First-principles data

LaGa2, (11-20) film, about 8 Å thick, with Cu for the outermost Ga
functional: PBE
remark: doubtful
density of states within about 0.2 eV of the Fermi level: 0.755 states/eV per atom

NbSe2 [P63/mmc], sheet, 4 layers
functional: optB88-vdW
density of states within about 0.2 eV of the Fermi level: 0.882 states/eV per atom

Ag2Cd [Immm, no. 71], (001) facet, 18.0 Å thin film
functional: PBEsol
density of states within about 0.2 eV of the Fermi level: 0.309 states/eV per atom

Ni2InBi [Pmn21, no. 31], (100) facet, 4.1 Å thin film
functional: PBE
density of states within about 0.2 eV of the Fermi level: 0.806 states/eV per atom

GaTaTe4 [P2/m, no. 10], 2D sheet, thickness 1 layer
functional: r²SCAN
density of states within about 0.2 eV of the Fermi level: 0.372 states/eV per atom

RuIr [C2/m, no. 12], (100) facet, 13.2 Å thin film
functional: revPBE
density of states within about 0.2 eV of the Fermi level: 1.060 states/eV per atom

AlB2-type ScB2 [P6/mmm, no. 191]
functional: PBE
density of states within about 0.2 eV of the Fermi level: 0.304 states/eV per atom
mean Fermi velocity: 6.015 10⁵ m/s

AlB2-type ThAl2, (11-20) facet, 4.4 Å thin film
functional: PBEsol
density of states within about 0.2 eV of the Fermi level: 1.451 states/eV per atom

LiAg2 [P-3m1, no. 164], (0001) facet, 20.5 Å thin film
functional: RPBE
density of states within about 0.2 eV of the Fermi level: 0.294 states/eV per atom

FeB-type HfSi, (100) facet, 17.0 Å thin film
functional: PBE
density of states within about 0.2 eV of the Fermi level: 0.435 states/eV per atom

In2SbBi [P4mm, no. 99], 2D sheet, thickness 1 layer
functional: r²SCAN
remark: doubtful
density of states within about 0.2 eV of the Fermi level: 0.304 states/eV per atom

MgAg2La [Fm-3m, no. 225], (110) facet, 5.0 Å thin film
functional: revPBE
density of states within about 0.2 eV of the Fermi level: 0.837 states/eV per atom

bcc W, (110) facet, 6.7 Å thin film
functional: rev-vdW-DF2
density of states within about 0.2 eV of the Fermi level: 0.893 states/eV per atom

Hf2CN [P-3m1, no. 164], (10-10) facet, 8.2 Å thin film
functional: PBE
density of states within about 0.2 eV of the Fermi level: 0.580 states/eV per atom

VSSe [P63mc], sheet, 2 layers
functional: MS2
density of states within about 0.2 eV of the Fermi level: 0.779 states/eV per atom

TiCu [P-6m2, no. 187], (11-20) facet, 6.6 Å thin film
functional: PBEsol
density of states within about 0.2 eV of the Fermi level: 1.226 states/eV per atom

anti-CdI2-type Ta2C, (10-10) facet, 8.0 Å thin film
functional: PBEsol
density of states within about 0.2 eV of the Fermi level: 0.844 states/eV per atom

L10 NiFe
functional: rVV10
density of states within about 0.2 eV of the Fermi level: 0.647 states/eV per atom
mean Fermi velocity: 4.456 10⁵ m/s
spin polarisation near the Fermi level: -22.55 %
largest spin moment on one atom: 2.476 μB
lab value: Fe0.5Ni0.5 (alloy, Fm-3m): ordered moment 2.54 μB (single crystal, for Fe, 300 K, disordered, neutron scattering)

HfTiSi2 [Pmc21], (010) surface, 15.4 Å film
functional: r2SCAN+D3(BJ)-ATM+SOC
density of states within about 0.2 eV of the Fermi level: 0.578 states/eV per atom

tetragonal BaFe2As2 [I4/mmm], (100) surface, 5.9 Å film
functional: PBEsol
density of states within about 0.2 eV of the Fermi level: 0.959 states/eV per atom
spin polarisation near the Fermi level: -17.50 %
largest spin moment on one atom: 1.925 μB

Ta2NbTe6 [C2/m, no. 12], (010) facet, 7.2 Å thin film
functional: r²SCAN
density of states within about 0.2 eV of the Fermi level: 0.515 states/eV per atom

AgAl [P-6m2], (11-20) surface, 4.5 Å film
functional: PBEsol
remark: doubtful
density of states within about 0.2 eV of the Fermi level: 0.521 states/eV per atom

MnGa [P213, no. 198], (001) facet, 4.7 Å thin film
functional: PBEsol
density of states within about 0.2 eV of the Fermi level: 0.776 states/eV per atom
spin polarisation near the Fermi level: -7.81 %
largest spin moment on one atom: 2.510 μB

CuAu-type LiBi, (110) facet, 7.1 Å thin film
functional: PBEsol
density of states within about 0.2 eV of the Fermi level: 0.464 states/eV per atom

LaNi2Ge2 [I4/mmm, no. 139]
functional: PBE
density of states within about 0.2 eV of the Fermi level: 0.778 states/eV per atom

WSi2, (001) film, about 12 Å thick, with Ge for the outermost Si
functional: PBE+SOC
density of states within about 0.2 eV of the Fermi level: 0.626 states/eV per atom

Fe4Ni3 [C2/m, no. 12], (110) facet, 7.9 Å thin film
functional: RPBE
density of states within about 0.2 eV of the Fermi level: 1.023 states/eV per atom
spin polarisation near the Fermi level: -67.69 %
largest spin moment on one atom: 2.834 μB

Zn2Al3 [Immm, no. 71], (001) facet, 14.1 Å thin film
functional: PBEsol
density of states within about 0.2 eV of the Fermi level: 0.345 states/eV per atom

AgCu [C2/m, no. 12], (001) facet, 4.3 Å thin film
functional: PBEsol
density of states within about 0.2 eV of the Fermi level: 0.331 states/eV per atom

NbReSi [P-62m, no. 189], (10-10) facet, 17.7 Å thin film
functional: PBEsol
density of states within about 0.2 eV of the Fermi level: 0.566 states/eV per atom

HfZrSi2 [Pmn21], (100) surface, 7.5 Å film
functional: PBE
remark: doubtful
density of states within about 0.2 eV of the Fermi level: 0.425 states/eV per atom

CuAl, film, in (110) orientation,, thickness ≈ 10 Å
functional: PBE
density of states within about 0.2 eV of the Fermi level: 0.325 states/eV per atom